Simulation summary

gaseous VH(NHMe)3⁻, triplet, anion of: hydridotris(methylamido)vanadium by r2SCAN-D4//ωB97X-D3(BJ) (remark: the singlet is spin-contaminated, so the true gap is probably about twice this) => E(singlet) − E(triplet) 0.58 eV
gaseous Ni(OH)(dmap), name: (1-dimethylamino-2-propoxo)(hydroxo)nickel by ωB97M-V//ωB97X-D3(BJ) (remark: the singlet is spin-contaminated, so the true gap may differ much) => E(singlet) − E(triplet) 0.56 eV